Computed values

PdMoHf$_{2}$ (space group No. 123) by hybrid DFT (HSE06) -> V/N 18.2 Å³ per atom
CuYLa$_{2}$O$_{6}$ (space group No. 10) by DFT (r2SCAN) -> V/N 14.1 Å³ per atom